Pb4GeSe5 in I4, #79 | r2SCAN | density: 7.566 g/cm³ | mean distance to the nearest neighbour: 2.874 Å | lattice constant a: 9.613 Å | lattice constant c: 6.158 Å | mean distance from the Se site to its first shell of neighbours: 3.035 Å
Ga4Al2SbPAs4 in Cm, #8 | HSE06 | density: 4.633 g/cm³ | mean distance to the nearest neighbour: 2.440 Å | lattice constant a: 7.010 Å | lattice constant b: 12.14 Å | lattice constant c: 7.008 Å | β of the conventional cell: 109.4 °
Au2Pt4Se3S3 in P3m1, #156 | r2SCAN | density: 10.87 g/cm³ | mean distance to the nearest neighbour: 2.450 Å | lattice constant a: 7.252 Å | lattice constant c: 5.056 Å | mean distance from the Au site to its 6 nearest neighbours: 2.801 Å
CdPt2Sc in P4/mmm, #123 | r2SCAN | density: 13.22 g/cm³ | mean distance to the nearest neighbour: 2.856 Å | lattice constant a: 4.238 Å | lattice constant c: 3.829 Å | mean distance from the Cd site to its 12 nearest neighbours: 2.903 Å
CsScTe2O8 in P-3m1, #164 | HSE06 | density: 3.656 g/cm³ | mean distance to the nearest neighbour: 1.955 Å | lattice constant a: 5.814 Å | lattice constant c: 8.705 Å | mean distance from the Te site to its 4 nearest neighbours: 1.798 Å
CsInSnF6 in P312 | HSE06 | density: 3.706 g/cm³ | mean distance to the nearest neighbour: 2.189 Å | lattice constant a: 6.568 Å | lattice constant c: 5.761 Å | mean distance from the In site to its 6 nearest neighbours: 2.731 Å
MoSSe in Pm | r2SCAN+D3(BJ) | density: 5.974 g/cm³ | mean distance to the nearest neighbour: 2.441 Å | lattice constant a: 5.598 Å | lattice constant b: 3.234 Å | lattice constant c: 12.71 Å | β of the conventional cell: 90.41 °
Pb2CdSeO6 in Fm-3m | HSE06 | density: 8.975 g/cm³ | mean distance to the nearest neighbour: 2.046 Å | lattice constant a: 8.038 Å | mean distance from the Pb site to its 12 nearest neighbours: 2.850 Å
Zn4NdBa3 in P4/mmm, #123 | PBEsol | density: 5.772 g/cm³ | mean distance to the nearest neighbour: 3.288 Å | lattice constant a: 3.879 Å | lattice constant c: 15.64 Å | mean distance from the Nd site to its 8 nearest neighbours: 3.136 Å
HfNiSi3 in Cmmm | r2SCAN | density: 7.265 g/cm³ | mean distance to the nearest neighbour: 2.314 Å | lattice constant a: 3.881 Å | lattice constant b: 20.13 Å | lattice constant c: 3.763 Å | mean distance from the Hf site to its 14 nearest neighbours: 2.929 Å
Cu7Rh2 in P-31m, #162 | r2SCAN | density: 9.944 g/cm³ | mean distance to the nearest neighbour: 2.530 Å | lattice constant a: 4.465 Å | lattice constant c: 6.292 Å | mean distance from the Rh site to its 12 nearest neighbours: 2.591 Å
Cu2Co2MoTa3 in P4mm, #99 | r2SCAN | density: 12.80 g/cm³ | mean distance to the nearest neighbour: 2.582 Å | lattice constant a: 4.486 Å | lattice constant c: 5.696 Å | mean distance from the Ta site to its 14 nearest neighbours: 2.872 Å
SrTiO3 in Imma | r2SCAN | density: 5.088 g/cm³ | mean distance to the nearest neighbour: 2.097 Å | lattice constant a: 5.532 Å | lattice constant b: 7.818 Å | lattice constant c: 5.539 Å | mean distance from the Sr site to its 8 nearest neighbours: 2.729 Å [measured: SrTiO3 (Pm-3m): density 5.13 g/cm³ (specific gravity)]
Ga3AuZr2 in R-3m, #166 | r2SCAN | density: 9.348 g/cm³ | mean distance to the nearest neighbour: 2.791 Å | lattice constant a: 5.296 Å | lattice constant c: 12.91 Å | mean distance from the Ga site to its 6 nearest neighbours: 2.645 Å
CoFeMn2O4 in I-4, #82 | PBEsol (remark: not the ground state) | density: 5.146 g/cm³ | mean distance to the nearest neighbour: 1.952 Å | lattice constant a: 4.513 Å | lattice constant c: 9.148 Å | mean distance from the O site to its 4 nearest neighbours: 1.963 Å
CuZrF6 in P2/c | PBEsol | density: 3.877 g/cm³ | mean distance to the nearest neighbour: 1.986 Å | lattice constant a: 5.623 Å | lattice constant b: 5.345 Å | lattice constant c: 7.681 Å | β of the conventional cell: 94.03 °
IrHf5 in C2/m, #12 | r2SCAN | density: 14.61 g/cm³ | mean distance to the nearest neighbour: 2.843 Å | lattice constant a: 10.82 Å | lattice constant b: 3.306 Å | lattice constant c: 7.347 Å | β of the conventional cell: 110.3 °
Heusler Co2MnSi, +1.6% biaxial strain parallel to (001) | PBEsol | density: 7.652 g/cm³ | mean distance to the nearest neighbour: 2.420 Å | shortest distance from Si to its first shell of neighbours: 2.420 Å | longest distance from Si to its first shell of neighbours: 2.420 Å | strain normal to the (001) plane: -1.706 %
CoMn2Cr in Fm-3m, #225, +1.6% biaxial strain parallel to (110) | PBEsol (remark: doubtful) | density: 8.036 g/cm³ | mean distance to the nearest neighbour: 2.434 Å | shortest distance from Mn to its first shell of neighbours: 2.432 Å | longest distance from Mn to its first shell of neighbours: 2.481 Å | strain normal to the (110) plane: -1.023 %
Sn4PdSc5 in P4/mmm, #123 | r2SCAN | density: 6.153 g/cm³ | mean distance to the nearest neighbour: 3.045 Å | lattice constant a: 3.285 Å | lattice constant c: 20.16 Å | mean distance from the Sn site to its 12 nearest neighbours: 3.187 Å
In2Ni5 in Cccm, #66 | r2SCAN | density: 9.353 g/cm³ | mean distance to the nearest neighbour: 2.472 Å | lattice constant a: 6.287 Å | lattice constant b: 11.18 Å | lattice constant c: 5.288 Å | mean distance from the Ni site to its first shell of neighbours: 2.579 Å
Se2I in C2/m, #12 | rev-vdW-DF2 | density: 5.023 g/cm³ | mean distance to the nearest neighbour: 2.652 Å | lattice constant a: 14.05 Å | lattice constant b: 3.823 Å | lattice constant c: 7.684 Å | β of the conventional cell: 114.2 °
Re4W2Ta in I4mm, #107 | r2SCAN | density: 19.70 g/cm³ | mean distance to the nearest neighbour: 2.700 Å | lattice constant a: 3.141 Å | lattice constant c: 22.10 Å | mean distance from the Ta site to its 8 nearest neighbours: 2.751 Å
CoLaH6 in R-3m, #166 | PBEsol | density: 5.269 g/cm³ | mean distance to the nearest neighbour: 1.643 Å | lattice constant a: 4.494 Å | lattice constant c: 11.02 Å | mean distance from the Co site to its 6 nearest neighbours: 1.524 Å
Ni3Rh3Al2 in Pmmm | r2SCAN | density: 9.012 g/cm³ | mean distance to the nearest neighbour: 2.507 Å | lattice constant a: 2.987 Å | lattice constant b: 4.055 Å | lattice constant c: 8.195 Å | mean distance from the Ni site to its 12 nearest neighbours: 2.639 Å
Ti8Ni3Ag in P4/mmm | r2SCAN | density: 6.104 g/cm³ | mean distance to the nearest neighbour: 2.657 Å | lattice constant a: 2.983 Å | lattice constant c: 20.38 Å | mean distance from the Ni site to its 8 nearest neighbours: 2.602 Å
Ag3La3Si2Ge in P-62m, #189 | PBEsol | density: 7.252 g/cm³ | mean distance to the nearest neighbour: 2.850 Å | lattice constant a: 7.227 Å | lattice constant c: 4.400 Å | mean distance from the La site to its 15 nearest neighbours: 3.375 Å
Nb3Al in Immm, #71 | r2SCAN | density: 7.216 g/cm³ | mean distance to the nearest neighbour: 2.786 Å | lattice constant a: 3.525 Å | lattice constant b: 4.543 Å | lattice constant c: 8.787 Å | mean distance from the Nb site to its first shell of neighbours: 2.985 Å [measured: Nb3Al (A15, Pm-3n): density 7.3 g/cm³]
Sc2GaN3 in Cmcm, #63, Cmcm chemical order, 44% hetero-pairs | r2SCAN | density: 4.409 g/cm³ | mean distance to the nearest neighbour: 2.035 Å | lattice constant a: 3.551 Å | lattice constant b: 19.00 Å | lattice constant c: 4.503 Å
Mo2CrTaN4 in P-3m1 | r2SCAN | density: 10.26 g/cm³ | mean distance to the nearest neighbour: 2.131 Å | lattice constant a: 2.844 Å | lattice constant c: 11.12 Å | mean distance from the Ta site to its 6 nearest neighbours: 2.249 Å
Pd4FeV in Cmmm, #65 | PBEsol (remark: doubtful) | density: 10.71 g/cm³ | mean distance to the nearest neighbour: 2.608 Å | lattice constant a: 3.823 Å | lattice constant b: 11.26 Å | lattice constant c: 3.835 Å | mean distance from the V site to its 12 nearest neighbours: 2.644 Å
MgHg2O3 in Cmc21, #36 | PBEsol | density: 8.497 g/cm³ | mean distance to the nearest neighbour: 2.058 Å | lattice constant a: 10.63 Å | lattice constant b: 6.219 Å | lattice constant c: 5.597 Å | mean distance from the Mg site to its 4 nearest neighbours: 1.970 Å